{"compound": "Sc5In2N7", "space_group": "R-3m", "method": "MACE-MPA-0 (machine-learned potential)", "lowest zone-centre optic mode frequency (negative when imaginary) [1/cm]": 64.79}
{"compound": "BaMnF4", "space_group": "Cmc21", "method": "DFT (PBE)", "net spin moment [μ_B/atom]": 0.83}
{"compound": "orthorhombic Nb3Ta2P5", "space_group": "Immm", "method": "DFT (PBE)", "DOS near EF (about ±0.2 eV) [states/eV per atom]": 0.653}
{"compound": "SiSn", "space_group": "P-3m1", "method": "r2SCAN+rVV10", "remark": "doubtful", "avg. Fermi velocity vF [10⁵ m/s]": 4.602}
{"compound": "rhombohedral Ni2BaSb2O8", "space_group": "R3", "method": "PW91", "largest atomic spin magnetic moment [Bohr magnetons]": 1.485}
{"compound": "monoclinic Ge2Si3", "space_group": "Cm", "system": "at a pressure of 3 GPa", "method": "GLLB-SC", "electron effective mass m* [m_e]": 0.25}
{"compound": "YScAlInN4", "space_group": "Cm", "system": "+2.4% uniaxial strain along [001], other dimensions held", "method": "PET-MAD-S 1.6 (machine-learned potential)", "strain energy per atom [meV atom⁻¹]": 5.512, "uniaxial tensile stress (negative in compression) [GPa]": 5.939}
{"compound": "orthorhombic Re4Y2SiGeC2", "space_group": "Amm2", "method": "DFT (PBEsol)", "DOS near EF (about ±0.2 eV) [states/eV per atom]": 0.498}
{"compound": "cubic HgMg2Li", "space_group": "Fm-3m", "method": "vdW-DF-C09", "elastic constant C44 [GPa]": 59.55, "νH": 0.250, "longitudinal wave velocity of the polycrystalline aggregate [km/s]": 4.287, "speed of sound (shear waves, polycrystal) [km/s]": 2.475, "elastic Debye temperature θD [K]": 309.9}
{"compound": "Be3ZnO4", "space_group": "Pm", "method": "DFT-LDA", "formation energy from the elements [eV/atom]": -2.65}
{"compound": "orthorhombic BiSnMn", "space_group": "Fmmm", "method": "WC", "net spin moment [μ_B/atom]": 1.02}
{"compound": "tetragonal AgKO", "space_group": "I4/mmm", "system": "[110], [001] shear strain component = +4.5%", "method": "r2SCAN meta-GGA", "mean nearest-neighbor separation [angstrom]": 2.261, "smallest first-neighbour distance of silver [angstrom]": 2.052, "maximum distance from Ag to its first-shell neighbors [angstrom]": 2.052}